Simulation summary

LAK on r2SCAN geometries gives a Ga atom (bonded to 5 O; 3.31 Å from the defect) at interstitial H (charge -1; as a hydroxyl; nearest metals In at 2.6 Å, In at 2.6 Å, In at 2.6 Å, Ga at 2.8 Å and In at 2.9 Å) in amorphous In-Ga mixed oxide with a molar In-to-Ga ratio of 2:1 (remark: such values missed their lab check; a learned potential made the glass; it may ionize in a larger cell; metals trap two of the electrons, and in HSE06 such forms are almost never as stable as charge +1; the sign means little, as η is near 1) a ⁷¹Ga quadrupole coupling constant (C_Q) of 8.1 MHz. DFT (r2SCAN) gives Cl trapped at a vacancy of Ti in TiC (Fm-3m) (Cl next to 5 Ti and 6 C, host C displaced off the lattice sites) a minimum Cl-Ti distance of 2.34 Å, a minimum Cl-C distance of 2.59 Å, an off-centre distance of chlorine from the closest ideal carbon site (vacated) of 0.00 Å and a distance from Cl to the nearest Ti vacancy of 2.2 Å.